Computed values

According to RPBE on r2SCAN geometries, Hf impurity in zirconium(IV) carbide in No. 225 (rich limits from the elemental reference phases or the onset of spontaneous vacancy formation, neglecting secondary compound phases) (remark: the same calculation in r2SCAN missed its lab check; this route is in doubt) has an activation energy for Zr-vacancy-mediated diffusion at equilibrium under Zr-rich conditions, referenced to the most stable site of 11.29 eV and an equilibrium E<sub>a</sub> for Zr-vacancy-assisted diffusion from the ground-state site, C-rich of 10.41 eV.